DFT-PBEsol run on Au8Ag (I4/mmm), (110)-oriented surface, 18.3 Å film finished: surface energy σ = 1.14 J/m²